Simulation summary

* Ni7MgLi6O16 (P-1): r2SCAN crystal density 4.58 g/cc, E_compound − E_competing phases 36 meV/atom, cohesive energy per atom 4.51 eV per atom
* Zn2Nd2Te (R-3m): r2SCAN crystal density 6.95 g/cc, E_compound − E_competing phases 1 meV/atom, DOS(EF) 0.81 per eV per atom
* Al5CuZr2 (Pbam): r2SCAN volume per atom 17 Å³/atom
* Os2YSi2 (I4/mmm): r2SCAN volume per atom 17 Å³/atom
* dizirconium silicide (I4/mcm), (321) face: r2SCAN γ_surf 2.2 J/m²
* spinel nickel germanate: r2SCAN+U lowest formation energy of an AB + BA antisite defect pair 2.69 eV
* Mn4NdCa3O12 (Pm): r2SCAN G 95 GPa, Young's modulus E 245 GPa
* BiYO4 (P2/c): r2SCAN G 43 GPa, Young's modulus E 116 GPa
* Sc4NaS5 (R-3m): r2SCAN crystal density 3.25 g/cc, E_compound − E_competing phases 8 meV/atom, cohesive energy per atom 5.27 eV per atom, DOS(EF) 0.39 per eV per atom
* ordered Zr0.8Ti0.2N (I4/m): r2SCAN volume per atom 12 Å³/atom
* KBaBiO4 (I4mm): HSE06 theoretical bandgap 2.5 eV
* BaPd5As2 (Immm): RPBE (remark: on (110)) EDL capacitance calculated with the RPBE functional 13.1 μF/cm², DFT-RPBE potential of zero charge (pzc) -1.27 V
* W3Ba5Li2O15 (P6_3mc): r2SCAN crystal density 7.23 g/cc, E_compound − E_competing phases -16 meV/atom, cohesive energy per atom 6.05 eV per atom
* InGa3As4 (P-43m), interstitial Ga: the study of a defect in DD-RSH-CAM (with r2SCAN+rVV10's lattice and size correction) deepest defect level from the nearest band edge (DD-RSH-CAM) 0.26 eV
* ThSiO4 (I41/amd), (100) surface: r2SCAN γ_surf 0.9 J/m²
* CaMg3(CO3)4 (R32): r2SCAN E_form -2.3 eV per atom [experimental value: formation enthalpy = -4529.6 kJ/mol (huntite, 298.15 K)]
* NbMnLaCaO6 (Pc), neutral O vacancy (V_O), O-rich: r2SCAN defect formation energy 6.3 eV
* ZnCu2SiO4 (Pc): r2SCAN volume per atom 11 Å³/atom
* Ba4GeAs4 (P-43n), face: (0 0 1): r2SCAN surface energy of the most stable (001) termination 0.413 J/m²
* GaLa2N3 (C2/c), (100) face: r2SCAN γ_surf 1.2 J/m²
* Mn3Mg8O11 (R-3m): r2SCAN+U E_form -2.7 eV per atom
* zinc-blende cadmium sulphide (F-43m): G0W0 from r2SCAN (with r2SCAN's spin-orbit coupling added) smallest direct bandgap in single-shot GW (G₀W₀) with spin–orbit effects 2.34 eV, theoretical energy difference between the lowest direct and fundamental quasiparticle gaps (G₀W₀ including spin–orbit coupling) 0.00 eV
* BaNi2Al3 (Cmcm): r2SCAN E_form -0.5 eV per atom
* NiFe4 (Fmmm): r2SCAN+rVV10 (remark: 39% if the elements aren't told apart) Wulff area ratio A_{hkl}/A_total for the dominant form 23 %